Calculated properties

Task: estimate the r²SCAN result for platinum substituting for palladium in hexagonal As2La2Pd in P6_3/mmc (substituted fraction x = 1/6).
Answer: ΔE_sub -0.18 eV

Task: estimate the r2SCAN+D3(BJ) result for iodine substituting for bromine (site 2 of 2) in orthorhombic BrTe2 in Pnma (substituted fraction x = 1/16).
Answer: a 15.36 Å, b lattice parameter 4.028 Å, lattice parameter c 13.12 Å, average distance from the dopant site to its 2 nearest neighbors 3.076 Å and change in cell volume per atom 0.754 %

Task: estimate the r²SCAN result for orthorhombic Cu4GaInZr10 in Cmmm.
Answer: theoretical electronic band gap 0.00 eV

Q: What does r2SCAN+rVV10 give for tetragonal Al5CoRh4 in P4/mmm?
A: The formation energy is -1.03 eV/atom.

Task: estimate the DD-r2SCANH result for a neutral vacant scandium site (site 1 of 2) in trigonal Br3ClH2Sc2 in P3m1 (32 atoms/cell).
Answer: theoretical maximum bandgap in the neighbourhood of the Fermi energy 2.432 eV, theoretical HOMO-LUMO energy gap ΔE_HL 2.432 eV, total magnetization of the cell 1 μB and maximum local spin moment 0.410 μB

Task: estimate the DFT-LDA result for a (010)-oriented orthorhombic Mo3NbTi2 surface in Amm2 (8.7 Å thick film).
Answer: density of electronic states g(E) within roughly 0.2 eV on either side of the Fermi level 1.302 states/eV per atom

Task: estimate the DFT-LDA result for hexagonal AsC6P2Se3Zr12 in P-62m (remark: doubtful: it includes the strain energy of another functional's geometry).
Answer: formation energy -1.24 eV/atom

Task: estimate the r2SCAN+rVV10 result for a (11-20)-oriented trigonal BaFeIO6 surface in P312 (7.9 Å thick film) (remark: not the ground state).
Answer: surface formation energy 1.00 J/m²

Task: estimate the GGA-PBEsol result for sodium substituting for lithium in tetragonal CdLiRbS2 in I-4m2 (substituted fraction x = 1/5).
Answer: theoretical maximum bandgap in the neighbourhood of the Fermi energy 1.855 eV and theoretical HOMO-LUMO energy gap ΔE_HL 1.855 eV

Q: What does MACE-MPA-0 (machine-learned potential) give for a (11-20)-oriented trigonal Cd3MgS3Se surface in P3m1 (6.2 Å thick film)?
A: The surface formation energy is 0.35 J/m².

Q: What does GGA-PBEsol give for a (110)-oriented tetragonal Ta3W5 surface in P4/mmm (9.0 Å thick film)?
A: The surface formation energy is 3.28 J/m².

Task: estimate the TASK result for Sb substituting for Mg in BaMgSiS4 in P21/m (1 in 4).
Answer: total magnetization of the cell 1 μB and maximum local spin moment 0.401 μB

Q: What does GGA-PBEsol give for fluorine substituting for oxygen (5-fold site) in trigonal Ba3Ge2NiO8 in P-3m1 (substituted fraction x = 1/16)?
A: The a is 5.765 Å, the lattice parameter c is 7.310 Å, the mean distance between the dopant and the closest atom is 1.945 Å and the change in cell volume per atom is 1.869 %.

Q: What does SevenNet-0 (machine-learned potential) give for a (11-20)-oriented trigonal AuNi2Sn2 surface in P3m1 (4.3 Å thick film)?
A: The surface formation energy is 0.75 J/m².

Task: estimate the r²SCAN result for V substituting for Hf in HfCuAl2 in P4/mmm (1 in 8).
Answer: a 3.990 Å, lattice parameter c 3.904 Å, average distance from the dopant site to its 12 nearest neighbors 2.739 Å and change in cell volume per atom -1.868 %

Q: What does HISS give for a neutral Nb vacancy (site 2 of 4) in Nb7Mo in P4/mmm (32-atom cell)?
A: The density of electronic states g(E) within roughly 0.4 eV on either side of the Fermi level is 1.008 states/eV per atom.